Q: What does HISS give for a Ge vacancy near the GeO2/Ge(001) interface (2.1 Å on the Ge side of interface 1, site bonded to 4 Ge atoms) (remark: one site in one model; one charge is only metastable; the defect moves or rebonds away from this site; includes a wider rearrangement of the stack; not converged with the cell's size; the same calculation in HSE06 missed its lab check)?
A: The E_t − E_v (-2/-3), Ge is 1.98 eV.

Task: estimate the HISS result for a Ge vacancy near the SiO2/Ge(001) interface (7.7 Å on the Ge side of interface 1, site bonded to 4 Ge atoms) (remark: one site in one model; one charge is only metastable; not converged with the cell's size; the same calculation in HSE06 missed its lab check).
Answer: E_t − E_v (+1/0), Ge -0.04 eV and E_t − E_v (-3/-4), Ge 1.18 eV